PBEsol ΔSCF on r2SCAN+rVV10 geometries gives a C atom (bonded to 3 H and C) of intact adsorbed butanal on dried amorphous SiO2, with strained, exposed Si and 1.4 free OH per nm² (coverage 0.69 per nm²) (remark: its lab check passed, but had no case like this; one small patch, and a learned potential made the glass; the surface is metastable, as it has a lower form; at best metastable, as a reacted form is lower) a binding energy E<sub>b</sub> of the carbon 1s level with respect to the vacuum level of the surface without adsorbates (calibrated to one measured line) of 291.12 eV.